Simulation summary

free pair of neutral copper and tungsten atoms, lowest electronic state found, positive when W carries the partial positive charge / scalar-relativistic r²SCAN / permanent dipole moment (PDM) at R = 1.4 Å: 1.97 D / permanent dipole moment (PDM) at R = 1.5 Å: 1.82 D / permanent dipole moment (PDM) at R = 1.6 Å: 1.58 D / permanent dipole moment (PDM) at R = 1.8 Å: 1.06 D / permanent dipole moment (PDM) at R = 2 Å: 0.69 D / permanent dipole moment (PDM) at R = 2.2 Å: 0.54 D
gaseous MoH(N(CH3)2)Cp2 / ωB97X-D3(BJ) / electric dipole moment: 2.07 D
gaseous Zr(SiH3)Cl3, name: trichloro(silyl)zirconium / ωB97M-V without VV10//ωB97X-D3(BJ) / electric dipole moment: 0.52 D
gaseous [CaMe2]2 / PBE0-D3(BJ) / molecular dipole moment: 9.25 D / HOMO energy level: -4.86 eV / theoretical ε_LUMO − ε_HOMO: 3.19 eV / zero-point vibrational correction: 347.3 kJ/mol / S°(298 K): 497 J/(mol K) / harmonic frequency of the strongest IR band: 478 cm-1
gaseous In(C5H7O3)3 (C5H7O3 has SMILES COC(=O)C=C(C)[O-]), from the crystal with space group P-1, 2 formula units per primitive cell, hypothetical packing copied from the Al analogue / rev-vdW-DF2 / electric dipole moment: 2.86 D / mean r(In–O): 2.163 Å
gaseous AlC7H14N3, the monomer of Al2(C5H8N3)2(Me)4 (C5H8N3 has SMILES C1CN2CC[N-]C2=N1), from the crystal with space group P-1, 2 formula units per primitive cell, an ordered model of a disordered crystal / rev-vdW-DF2 / electric dipole moment: 3.97 D
gaseous [LiBr]2, name: lithium bromide dimer / ωB97M-V without VV10//ωB97X-D3(BJ) / electric dipole moment: 0.01 D
free pair of neutral sulfur and manganese atoms, lowest electronic state found, positive when Mn carries the partial positive charge / scalar-relativistic r²SCAN / permanent dipole moment (PDM) at R = 0.5 Å: 4.04 D / permanent dipole moment (PDM) at R = 0.6 Å: 3.25 D / permanent dipole moment (PDM) at R = 0.7 Å: 2.17 D / permanent dipole moment (PDM) at R = 0.8 Å: 2.50 D / permanent dipole moment (PDM) at R = 0.9 Å: 2.20 D / permanent dipole moment (PDM) at R = 1 Å: 2.13 D
gaseous AlH2 / PBE0-D3(BJ) / molecular dipole moment: 0.42 D / HOMO energy level: -5.61 eV / theoretical ε_LUMO − ε_HOMO: 3.40 eV / zero-point vibrational correction: 26.5 kJ/mol / S°(298 K): 214 J/(mol K) / harmonic frequency of the strongest IR band: 1857 cm-1
gaseous NbCl4(NMe2) / PBE0-D3(BJ) / molecular dipole moment: 4.86 D / HOMO energy level: -7.98 eV / theoretical ε_LUMO − ε_HOMO: 4.44 eV / zero-point vibrational correction: 229.4 kJ/mol / S°(298 K): 471 J/(mol K) / harmonic frequency of the strongest IR band: 382 cm-1
gaseous Al(CH3CH(CH2)CH3)2(MeCp) / PBE0-D3(BJ) / μ: 1.12 D / HOMO energy level: -5.86 eV / theoretical HOMO–LUMO separation: 5.55 eV / vibrational energy at 0 K: 929.4 kJ/mol / S°(298 K): 586 J/(mol K)
gaseous LaCl3(NHMe2) / PBE0-D3(BJ) / molecular dipole moment: 3.71 D / HOMO energy level: -8.42 eV / theoretical ε_LUMO − ε_HOMO: 7.25 eV / zero-point vibrational correction: 256.7 kJ/mol / S°(298 K): 468 J/(mol K) / harmonic frequency of the strongest IR band: 306 cm-1